DFT (r2SCAN) gives NiPt3Si8 (Pm-3m, no. 221) (remark: doubtful) an alloy formation enthalpy from the Fm-3m parent compounds NiSi2 and PtSi2 of 21.82 meV per atom.